DFT results

β-O, -2% biaxial strain in the (0001) plane / r2SCAN+D3(BJ) (remark: doubtful) / reciprocal of the direction-averaged inverse hole effective mass: 4.449 m₀